Task: estimate the hybrid DFT (HSE06) result for Gd₂O₂(SeO₄) (I4̄2m, tetragonal).
Answer: computed minimum direct band gap 5.76 eV

Q: What does DFT (r2SCAN) give for LaCo₂Zn (Pmma, orthorhombic)?
A: The local magnetic moment on La is -0.10 Bohr magnetons.

Task: estimate the r2SCAN+U result for AcCrUO₆ (P3̄1c, trigonal).
Answer: mean Cr Bader volume 7.8 Å^3, mean Ac Bader volume 22.9 Å^3, mean U Bader volume 14.3 Å^3 and mean O Bader volume 15.1 Å^3

Q: What does DFT (r2SCAN) give for La₈PtZn₂ (C2/m, monoclinic)?
A: The volume per atom is 30.8 Å³/atom.

Q: What does DFT (r2SCAN) give for Sc₂AgGa₃ (Fmmm, orthorhombic)?
A: The average net Bader charge per Sc atom is 1.48 e, the average net Bader charge per Ag atom is -0.97 e and the average net Bader charge per Ga atom is -0.66 e.

Task: estimate the DFT (r2SCAN) result for PbTaSe₂ (P6̄m2, hexagonal).
Answer: ρλ along the worst axis 52.2 ×10⁻¹⁶ Ω m²

Q: What does DFT (r2SCAN) give for Mg₄RhPtGe₂ (P6̄m2, hexagonal)?
A: The 4p-projected electron count per Ge site in the occupied bands is 3.6 and the centroid of the occupied Ge 4p PDOS (EF = 0) is -3.62 eV.

Q: What does r2SCAN+rVV10 give for thallium bismuth telluride (TlBiTe₂) (R3̄m, rhombohedral)?
A: The pressure derivative of the band gap is -86.3 meV/GPa, the computed hydrostatic deformation potential of the gap (dE_g/dlnV) is 2.96 eV, the computed direct band gap deformation potential ∂Eg,dir/∂ln V is 2.96 eV and the bulk modulus under hydrostatic loading is 34.3 GPa.

Task: estimate the DFT (r2SCAN) result for La₂OS₂ (P2₁/c, monoclinic).
Answer: pressure derivative of the band gap -14.3 meV/GPa, computed hydrostatic deformation potential of the gap (dE_g/dlnV) 1.15 eV, computed direct band gap deformation potential ∂Eg,dir/∂ln V 0.73 eV and bulk modulus under hydrostatic loading 80.6 GPa

Task: estimate the r2SCAN+U result for RbBa2CeBr8 (P2/m).
Answer: computed bandgap energy 2.13 eV

Q: What does r2SCAN+U give for Rb2TlVOF5 (I4mm)?
A: The local magnetic moment on V is 0.75 Bohr magnetons and the local magnetic moment on O is -0.10 Bohr magnetons.

Task: estimate the r2SCAN+rVV10 shifted to the HSE06 gap result for MgSiS₃ (P2₁/m, monoclinic).
Answer: refractive index in the long-wavelength limit 2.18, electronic contribution to the dielectric constant 4.75, index of refraction at 589 nm 2.25, Δn (long-wavelength limit) 0.117, birefringence Δn at 589 nm 0.135 and constringence 22